DFT results

| Formula | Space group | Theory | DOS at E_F [per eV per atom] |
|---|---|---|---|
| PtCu6Ag | P4/mmm | r²SCAN | 0.24 |
| RbCuTiSe2S | Cmcm, orthorhombic | r²SCAN | 0.090 |
| YPd4Au7 | P-1 | r²SCAN | 0.32 |
| NiPd2Te2 | Ibam | r²SCAN | 0.52 |
| TiTa2Se6 | C2/m | r2SCAN+rVV10 | 0.45 |
| LaY2Pt4 | Immm | r²SCAN | 0.55 |
| Co5Si2B | I4/mcm, tetragonal | r²SCAN | 0.46 |
| Na3Pu2HfSe6 | C2/m | r2SCAN+rVV10 | 0.52 |
| intermetallic Y11Mg9Ag4 | Cmmm, orthorhombic | r²SCAN | 0.90 |
| Ni2SbSe3 | R-3m, rhombohedral | r2SCAN+rVV10 | 0.46 |
| Y2TaIr4Ga3 | P-4m2 | r²SCAN | 0.55 |
| bismuth plutonium oxide (BiPuO4) | I4_1/amd, tetragonal | r2SCAN+U | 0.26 |
| intermetallic Zr2PtAu | P2_1/m, monoclinic | r²SCAN | 0.66 |
| PdAuGa | P-62m | r²SCAN | 0.18 |
| Mn2GaV2Se8 | Imm2 | r²SCAN | 0.24 |
| barium palladium gallium germanide (Ba2Pd3Ga4Ge) | P-4m2, tetragonal | r²SCAN | 0.52 |